Calculated properties

Task: estimate the vdW-DF-cx result for Cs4Ag2AsBi (Amm2) (remark: doubtful: it includes the strain energy of another functional's geometry).
Answer: heat of formation -0.37 eV per atom